crystal; space group; system; experiment; method; remark; electron effective mass m* [mₑ]
SiO2; P6322; -2.4% uniaxial strain along [11-20], other dimensions held; SiO2 (amorphous): electron mass = 0.5 m_e (film, tunnelling effective mass, thermally grown thin oxide, Fowler-Nordheim tunnelling); DFT-HSE06; -; 0.57
triclinic C4H6N2O4; P-1, No. 2; under 1 GPa pressure; -; TASK; doubtful; 4.90
tetragonal ZnAc2O4; I4/mmm, No. 139; -; -; DFT-PBEsol; -; 0.48
orthorhombic AuS2Cl; C2221, No. 20; under uniaxial strain of +1% in the [100] direction, other dimensions fixed; -; TASK; -; 0.73
tetragonal Tl3MnCl5; I4/mcm, No. 140; -; -; DFT-PBEsol; -; 1.57
Sn3Ge3Se5Te; P4mm; -; -; DFT-r2SCAN; -; 0.18
tetragonal Ga2TeSe4; I4/m, No. 87; uniaxial [001] strain of +1%; -; DFT-PBEsol; -; 0.19
cubic Cs2LiFeCl6; Fm-3m, No. 225; -; -; DFT-PBEsol; "not the ground state; doubtful"; 2.62
tetragonal Ba2Lu2O5; P4/mmm, No. 123; -; -; DFT (LDA); -; 0.66
cubic Mg2RuH6; Fm-3m, No. 225; under 12 GPa pressure; -; r2SCAN-L; -; 0.76
monoclinic C20H8S2; P21/c, No. 14; under 6 GPa pressure; -; SCC-DFTB+LJ (tight binding); -; 4.58
tetragonal Cs4KCuO2S; P4/mmm, No. 123; -; -; DFT-PBEsol; -; 0.50
hexagonal WS2; P-6m2, No. 187; under 1.5 GPa pressure; -; LDA+SOC; -; 0.52
orthorhombic Cu4CdHgCl8; Amm2, No. 38; keeping the Cu4CdHgBr8 lattice; -; r2SCAN+D3(BJ); -; 0.36
orthorhombic TiSiO4; Pmmm, No. 47; -; -; DFT-PBEsol; doubtful; 1.07
C6H6N4O2; P-1; at 4 GPa; -; rVV10; -; 2.28